Compound; Space group; Case; Theory; Surface energy [J/m²]
Hf15CaO31; P1, triclinic; (100) slab; r²SCAN; 1.40